## tetragonal CuInTe₂(001) covered by tetragonal FePt(001)
r2SCAN+rVV10 with HSE06 band edges results
remark: this method failed a lab check: a barrier's change between two metals on one substrate
Ec − EF at the interface: 0.541 eV
EF − Ev at the interface: 0.290 eV

## YF₃(010) covered by Al(111)
r2SCAN+rVV10 results
film–substrate separation: 2.12 Å

## V/AlSb(110) Schottky contact
DFT (r2SCAN) results
specific interface energy γi: 0.856 J m-2

## orthorhombic Sb₂S₃(100) on a tetragonal ZnF₂(100) substrate
r2SCAN+rVV10 results
work of interfacial separation: 0.297 J m-2
smallest cross-interface atomic separation: 2.46 Å
interface dipole potential step ΔV: -1.41 eV

## hexagonal Zr₅Al₃C(101̄0) on a hexagonal MoSe₂(0001) substrate
r2SCAN+rVV10 results
smallest cross-interface atomic separation: 2.46 Å
interface dipole potential step ΔV: 0.102 eV

## a-Hf₀.₉Lu₀.₁O₁.₉₅ on top of GaN
dielectric-dependent PBE0 results
remark: a learned potential made the glass
calculated dielectric film band gap (Eg): 6.19 eV

## hexagonal Zr₅Si₃(101̄1) on a hexagonal Tm(0001) substrate
r2SCAN+rVV10 results
work of interfacial separation: 2.88 J m-2
smallest cross-interface atomic separation: 2.79 Å
ΔΦ (Zr₅Si₃ relative to Tm): 0.0414 eV

## Fm-3m Ag(111) on R-3m MgCN2(01-12)
r2SCAN+rVV10 with HSE06 band edges results
remark: this method failed a lab check: a barrier's change between two metals on one substrate
Ec − EF at the interface: 2.61 eV
EF − Ev at the interface: 2.42 eV